First-principles data

Within r²SCAN, BeMgCd2Te2Se2 in Cmm2 is found to have a low-frequency dielectric constant of 9.4.
Within r²SCAN+SOC, FrKF2 in R-3m (-1.2% biaxial strain in the (0001) plane) is found to have a total energy per atom referenced to zero strain of 0.979 meV/atom and a mean in-plane stress (negative in compression) of -0.554 GPa.
Within rMS-RPBEl, BaRh2Cd in R-3m is found to have an E_form of -0.13 eV per atom.
ordered Sn0.5Ge0.5 in R-3m (at 2 GPa) was studied in rSCAN, where its near-Fermi-level density of states (DOS, window half-width ≈ 0.2 eV) equals 0.131 states/eV per atom.
Ca3MgO in Pm-3m (in the unit cell of Ba3MgO) was studied in r²SCAN, where its near-Fermi-level density of states (DOS, window half-width ≈ 0.2 eV) equals 0.516 states/eV per atom, its unscreened plasma energy averaged over polarisation directions equals 3.759 eV and its ρ0λ averaged over transport directions equals 21.60 10⁻¹⁶ Ω m².
Ca4ZnO5 in I4 was studied in GGA-PBEsol, where its E_form equals -2.67 eV per atom.
Within HSE, Mg3NBi in Pm-3m is found to have a theoretical minimum direct band gap of 1.445 eV.
Mg2ZnS3 in Cc was studied in PET-OMat-S (machine-learned potential), where its atomic volume equals 22.1 Å³ per atom.
Within PET-OMat-S (machine-learned potential), ordered Zn0.5Cd0.5O in P-6m2 is found to have an atomic volume of 14.2 Å³ per atom.
Within GGA-PBEsol, BaB2HfO6 in R-3 (remark: without LO-TO splitting) is found to have an ω_max(Γ) of 1249 1/cm.
Within r²SCAN+D3(BJ), TlIn3H4Te4 in P1 is found to have an orientationally averaged effective hole mass (harmonic average) of 2.918 m_e.
MgScZn in P-62m was studied in PET-OMat-S (machine-learned potential), where its second-order elastic constant C44 equals 57.15 GPa, its Poisson's ratio (Voigt–Reuss–Hill average) equals 0.282, its longitudinal sound velocity vl (polycrystalline) equals 5.188 km s⁻¹, its shear sound speed (polycrystalline) equals 2.860 km s⁻¹ and its θD^el equals 349.9 K.